crystal & symmetry & system & method & density of states within about 0.4 eV of the Fermi level [states/eV per atom] \\
\hline
Zr2InSn & P4/mmm, tetragonal & neutral tin monovacancy (V_Sn), supercell size: 32 atoms & MS-B86bl & 0.611 \\